[PBE0] rhombohedral cuprous ferrite: lattice constant a = 3.038 Å, lattice parameter c = 17.170 Å; vs measured: a = 3.002 Å (delafossite, powder, microwave fired, XRD)